Simulation summary

* alpha-caesium chloride (space group Pm-3m), (110) surface plane, 14.1 Å thick: DFT-r2SCAN avg. NN distance rNN 3.554 Å, slab thickness d between the centres of the outermost atoms 11.66 Å, shortest interatomic distance 3.543 Å
* VPt2, (001)-oriented film, thickness ≈ 13 Å, Ni substituted for the outermost Pt: DFT-PBE avg. NN distance rNN 2.613 Å, vertical height h between the lowest and highest atoms 10.80 Å, nearest-neighbor distance between a substituted site and the rest of the film 2.521 Å
* alpha-quartz germanium oxide, (0001) surface plane, 5.8 Å thick: DFT-PBE avg. NN distance rNN 1.729 Å, slab thickness d between the centres of the outermost atoms 5.110 Å, shortest interatomic distance 1.662 Å
* HfSnSeS3, sheet: DFT-PBE avg. NN distance rNN 2.582 Å, vertical height h between the lowest and highest atoms 3.277 Å, lattice parameter a 7.385 Å, unit cell dimension b 13.04 Å, mean interatomic distance between sulfur and its 3 nearest neighbouring atoms 2.590 Å, mean interatomic distance between selenium and its 3 nearest neighbouring atoms 2.705 Å
* GaAlN2 (space group P4/mmm), (110) surface plane, 4.1 Å thick: DFT-PBEsol avg. NN distance rNN 2.032 Å, slab thickness d between the centres of the outermost atoms 2.198 Å, shortest interatomic distance 1.993 Å
* TiMoN (space group P3m1), (11-20) surface plane, 4.5 Å thick: DFT-PBEsol avg. NN distance rNN 1.971 Å, slab thickness d between the centres of the outermost atoms 2.937 Å, shortest interatomic distance 1.896 Å
* HfZrSi2 (space group Pmc21), (010) surface plane, 15.9 Å thick: DFT-PBE avg. NN distance rNN 2.582 Å, slab thickness d between the centres of the outermost atoms 14.79 Å, shortest interatomic distance 2.424 Å
* zirconium pentatelluride (space group Cmcm), free-standing 2D crystal, 2-layer-thick film: PBE+D3(BJ) avg. NN distance rNN 2.892 Å, vertical height h between the lowest and highest atoms 12.43 Å, mean layer spacing 7.159 Å
* TiNbRu2 (space group Fm-3m), (110) surface plane, 8.7 Å thick: DFT-PBEsol avg. NN distance rNN 2.595 Å, slab thickness d between the centres of the outermost atoms 6.699 Å, shortest interatomic distance 2.497 Å
* paraguanajuatite (bismuth triselenide), free-standing 2D crystal, 3-layer-thick film: PBE+D3(BJ) avg. NN distance rNN 2.901 Å, vertical height h between the lowest and highest atoms 26.04 Å, mean layer spacing 9.511 Å
* Zr2CAl MAX phase (space group P63/mmc), (10-10) surface plane, 5.7 Å thick: DFT-PBEsol avg. NN distance rNN 2.354 Å, slab thickness d between the centres of the outermost atoms 5.247 Å, shortest interatomic distance 2.189 Å
* HfWO4 (space group Pmn21), (100) surface plane, 9.1 Å thick: DFT-PBE avg. NN distance rNN 1.961 Å, slab thickness d between the centres of the outermost atoms 8.085 Å, shortest interatomic distance 1.903 Å
* YAP (yttrium monoaluminate), (100) surface plane, 5.3 Å thick: DFT-PBEsol avg. NN distance rNN 1.911 Å, slab thickness d between the centres of the outermost atoms 4.485 Å, shortest interatomic distance 1.814 Å
* Ta2Ga3 (space group P4/m), (100) surface, 15.8 Å film: DFT-PBEsol avg. NN distance rNN 2.656 Å, slab thickness d between the centres of the outermost atoms 14.88 Å, shortest interatomic distance 2.603 Å
* Co3Ru (space group P63/mmc), (0001) surface plane, 8.0 Å thick: DFT-PBEsol avg. NN distance rNN 2.438 Å, slab thickness d between the centres of the outermost atoms 5.992 Å, shortest interatomic distance 2.430 Å
* Cd2SSe (space group R-3m), (11-20) surface, 5.9 Å film: DFT-PBEsol avg. NN distance rNN 2.689 Å, slab thickness d between the centres of the outermost atoms 3.969 Å, shortest interatomic distance 2.644 Å
* RbInS2 (space group I-42d), (110) surface plane, 7.8 Å thick: DFT-PBEsol avg. NN distance rNN 2.601 Å, slab thickness d between the centres of the outermost atoms 6.574 Å, shortest interatomic distance 2.310 Å
* TiTaO4 (space group Cmmm), (010) surface plane, 10.1 Å thick: DFT-PBEsol avg. NN distance rNN 1.948 Å, slab thickness d between the centres of the outermost atoms 9.363 Å, shortest interatomic distance 1.848 Å
* ZrSiO4 (space group F-43m), (110) surface, 8.8 Å film: DFT-PBEsol avg. NN distance rNN 1.672 Å, slab thickness d between the centres of the outermost atoms 8.691 Å, shortest interatomic distance 1.541 Å
* TiTaSi4 (space group F222), (110) surface plane, 4.2 Å thick: DFT-PBE avg. NN distance rNN 2.514 Å, slab thickness d between the centres of the outermost atoms 2.353 Å, shortest interatomic distance 2.470 Å
* W2MoSi6 (space group C222), (001) surface plane, 6.6 Å thick: DFT-r2SCAN avg. NN distance rNN 2.511 Å, slab thickness d between the centres of the outermost atoms 4.485 Å, shortest interatomic distance 2.442 Å
* AlSb (space group F-43m), (110) surface, 8.8 Å film: DFT-PBE avg. NN distance rNN 2.677 Å, slab thickness d between the centres of the outermost atoms 7.173 Å, shortest interatomic distance 2.666 Å
* K2PtCl6-type rubidium hexachlorotitanate(IV), (111) surface plane, 11.4 Å thick: DFT-PBEsol avg. NN distance rNN 2.576 Å, slab thickness d between the centres of the outermost atoms 8.468 Å, shortest interatomic distance 2.324 Å
* HfRhGa (space group P-62m), (10-10) surface plane, 18.8 Å thick: DFT-PBE avg. NN distance rNN 2.652 Å, slab thickness d between the centres of the outermost atoms 17.07 Å, shortest interatomic distance 2.589 Å
* Ni2SSe (space group P-6m2), (11-20) surface, 5.4 Å film: DFT-PBE avg. NN distance rNN 2.285 Å, slab thickness d between the centres of the outermost atoms 3.719 Å, shortest interatomic distance 2.249 Å
* K2PdC2 (space group P-3m1), (11-20) surface plane, 5.2 Å thick: DFT-PBE avg. NN distance rNN 2.021 Å, slab thickness d between the centres of the outermost atoms 3.249 Å, shortest interatomic distance 1.272 Å
* HfVO4 (space group P21), (100) surface plane, 9.6 Å thick: DFT-PBEsol avg. NN distance rNN 1.930 Å, slab thickness d between the centres of the outermost atoms 9.050 Å, shortest interatomic distance 1.721 Å
* tantalum(IV) carbide, (110)-oriented film, thickness ≈ 8 Å, Nb substituted for the outermost Ta: DFT-PBEsol avg. NN distance rNN 2.031 Å, vertical height h between the lowest and highest atoms 6.861 Å, nearest-neighbor distance between a substituted site and the rest of the film 2.003 Å
* ZrTiSi2 (space group Pmn21), (100) surface plane, 3.7 Å thick: DFT-PBEsol avg. NN distance rNN 2.504 Å, slab thickness d between the centres of the outermost atoms 2.087 Å, shortest interatomic distance 2.391 Å
* ScInGaN3 (space group P3m1), (11-20) surface plane, 6.3 Å thick: DFT-PBEsol avg. NN distance rNN 2.034 Å, slab thickness d between the centres of the outermost atoms 4.915 Å, shortest interatomic distance 1.911 Å
* NiAg3 (space group Pm-3m), (111) surface, 11.3 Å film: DFT-PBEsol avg. NN distance rNN 2.714 Å, slab thickness d between the centres of the outermost atoms 9.092 Å, shortest interatomic distance 2.654 Å
* 4H-SnS2 (space group P63mc), sheet, 2 layers: r2SCAN+D3(BJ) avg. NN distance rNN 2.569 Å, vertical height h between the lowest and highest atoms 8.907 Å, mean layer spacing 5.979 Å